First-principles data

## BaZnB<sub>2</sub>O<sub>5</sub> (C2, No. 5)
DD-r2SCANH with spin-orbit coupling results
DD-r²SCANH E<sub>g</sub>(min. direct) − E<sub>g</sub>(fundamental): 0.46 eV

## cubic Pb<sub>2</sub>MgTeO<sub>6</sub>
DD-r2SCANH with spin-orbit coupling results
DD-r²SCANH E<sub>g</sub>(min. direct) − E<sub>g</sub>(fundamental): 0.00 eV

## Li<sub>2</sub>HgO<sub>2</sub> (I4/mmm, No. 139)
DD-r2SCANH with spin-orbit coupling results
DD-r²SCANH E<sub>g</sub>(min. direct) − E<sub>g</sub>(fundamental): 0.04 eV

## Rb<sub>2</sub>TaO<sub>3</sub>(OH) (Cm, No. 8)
DD-r2SCANH with spin-orbit coupling results
DD-r²SCANH E<sub>g</sub>(min. direct) − E<sub>g</sub>(fundamental): 0.70 eV

## NaZn<sub>4</sub>AsTe<sub>3</sub> (P6<sub>3</sub>mc, No. 186)
DD-r2SCANH with spin-orbit coupling results
DD-r²SCANH E<sub>g</sub>(min. direct) − E<sub>g</sub>(fundamental): 0.00 eV

## ZnGeO<sub>3</sub> ilmenite
DD-r2SCANH with spin-orbit coupling results
DD-r²SCANH E<sub>g</sub>(min. direct) − E<sub>g</sub>(fundamental): 0.19 eV

## AgBiO<sub>2</sub> (R-3m, No. 166)
DD-r2SCANH with spin-orbit coupling results
DD-r²SCANH E<sub>g</sub>(min. direct) − E<sub>g</sub>(fundamental): 1.38 eV

## Cs4PbO3 (P21)
DD-r2SCANH with spin-orbit coupling results
DD-r²SCANH E<sub>g</sub>(min. direct) − E<sub>g</sub>(fundamental): 0.03 eV

## CaAs<sub>2</sub>O<sub>6</sub> (P-31m, No. 162)
DD-r2SCANH with spin-orbit coupling results
DD-r²SCANH E<sub>g</sub>(min. direct) − E<sub>g</sub>(fundamental): 0.29 eV

## RbCu<sub>3</sub>Br<sub>2</sub>Cl<sub>2</sub> (C2, No. 5)
DD-r2SCANH with spin-orbit coupling results
DD-r²SCANH E<sub>g</sub>(min. direct) − E<sub>g</sub>(fundamental): 0.51 eV

## TlCl (Cmmm, No. 65)
DD-r2SCANH with spin-orbit coupling results
DD-r²SCANH E<sub>g</sub>(min. direct) − E<sub>g</sub>(fundamental): 0.38 eV

## PbCl2-type ThO<sub>2</sub>
DD-r2SCANH with spin-orbit coupling results
DD-r²SCANH E<sub>g</sub>(min. direct) − E<sub>g</sub>(fundamental): 0.00 eV

## ZnSb2O6 (P42/mnm)
DD-r2SCANH with spin-orbit coupling results
DD-r²SCANH E<sub>g</sub>(min. direct) − E<sub>g</sub>(fundamental): 0.00 eV

## LiTaSi<sub>2</sub>O<sub>7</sub> (P2<sub>1</sub>, No. 4)
DD-r2SCANH with spin-orbit coupling results
DD-r²SCANH E<sub>g</sub>(min. direct) − E<sub>g</sub>(fundamental): 0.06 eV

## paralaurionite (Pb(OH)Cl)
DD-r2SCANH with spin-orbit coupling results
DD-r²SCANH E<sub>g</sub>(min. direct) − E<sub>g</sub>(fundamental): 0.00 eV

## BiCl<sub>3</sub> (Immm, No. 71)
DD-r2SCANH with spin-orbit coupling results
DD-r²SCANH E<sub>g</sub>(min. direct) − E<sub>g</sub>(fundamental): 0.23 eV

## YBr<sub>3</sub> (R-3, No. 148)
DD-r2SCANH with spin-orbit coupling results
DD-r²SCANH E<sub>g</sub>(min. direct) − E<sub>g</sub>(fundamental): 0.33 eV

## MgGa<sub>2</sub>Si<sub>2</sub>O<sub>8</sub> (Cmce, No. 64)
DD-r2SCANH with spin-orbit coupling results
DD-r²SCANH E<sub>g</sub>(min. direct) − E<sub>g</sub>(fundamental): 0.16 eV

## NH<sub>4</sub>In<sub>2</sub>I<sub>3</sub> (P3m1, No. 156)
DD-r2SCANH with spin-orbit coupling results
DD-r²SCANH E<sub>g</sub>(min. direct) − E<sub>g</sub>(fundamental): 0.04 eV

## LiLa<sub>2</sub>SbO<sub>6</sub> (R-3, No. 148)
DD-r2SCANH with spin-orbit coupling results
DD-r²SCANH E<sub>g</sub>(min. direct) − E<sub>g</sub>(fundamental): 0.25 eV

## Sc<sub>2</sub>WO<sub>6</sub> (P2<sub>1</sub>2<sub>1</sub>2, No. 18)
DD-r2SCANH with spin-orbit coupling results
DD-r²SCANH E<sub>g</sub>(min. direct) − E<sub>g</sub>(fundamental): 0.04 eV

## NaNbSe<sub>2</sub> (P6<sub>3</sub>/mmc, No. 194)
DD-r2SCANH with spin-orbit coupling results
DD-r²SCANH E<sub>g</sub>(min. direct) − E<sub>g</sub>(fundamental): 0.49 eV

## I-Cu<sub>2</sub>WSe<sub>4</sub>
DD-r2SCANH with spin-orbit coupling results
DD-r²SCANH E<sub>g</sub>(min. direct) − E<sub>g</sub>(fundamental): 0.24 eV

## TlZnMoO<sub>4</sub>(OH) (P3<sub>1</sub>, No. 144)
DD-r2SCANH with spin-orbit coupling results
DD-r²SCANH E<sub>g</sub>(min. direct) − E<sub>g</sub>(fundamental): 0.00 eV

## Hf<sub>3</sub>GeO<sub>8</sub> (P1, No. 1)
DD-r2SCANH with spin-orbit coupling results
DD-r²SCANH E<sub>g</sub>(min. direct) − E<sub>g</sub>(fundamental): 0.04 eV

## monoclinic RbMo2SbO8 (P2/c)
DD-r2SCANH with spin-orbit coupling results
DD-r²SCANH E<sub>g</sub>(min. direct) − E<sub>g</sub>(fundamental): 0.00 eV

## SrBeF<sub>4</sub> (P2<sub>1</sub>/c, No. 14)
DD-r2SCANH with spin-orbit coupling results
DD-r²SCANH E<sub>g</sub>(min. direct) − E<sub>g</sub>(fundamental): 0.01 eV

## Ca(SCN)<sub>2</sub> (C2/m, No. 12)
DD-r2SCANH results
DD-r²SCANH E<sub>g</sub>(min. direct) − E<sub>g</sub>(fundamental): 0.29 eV

## Ba<sub>2</sub>GaSbO<sub>6</sub> (Fm-3m, No. 225)
DD-r2SCANH with spin-orbit coupling results
DD-r²SCANH E<sub>g</sub>(min. direct) − E<sub>g</sub>(fundamental): 0.00 eV

## HgCd<sub>3</sub>Se<sub>4</sub> (C2/m, No. 12)
DD-r2SCANH with spin-orbit coupling results
DD-r²SCANH E<sub>g</sub>(min. direct) − E<sub>g</sub>(fundamental): 0.18 eV

## ZnP4 (P41212)
DD-r2SCANH with spin-orbit coupling results
DD-r²SCANH E<sub>g</sub>(min. direct) − E<sub>g</sub>(fundamental): 0.04 eV

## GeSi<sub>3</sub>O<sub>8</sub> (C2, No. 5)
DD-r2SCANH with spin-orbit coupling results
DD-r²SCANH E<sub>g</sub>(min. direct) − E<sub>g</sub>(fundamental): 0.00 eV